Simulation summary

At the PBEsol level, ordered Sr1.5Ca1.5Pb5 [C2, #5] (on the lattice of Sr3Ca3Sn10) shows a density of states within about 0.4 eV of the Fermi level of 0.452 states/eV per atom. According to MS-PBEl, Pd4NiAuIn6 [I4/mmm, #139] has a density of states within about 0.4 eV of the Fermi level of 0.308 states/eV per atom.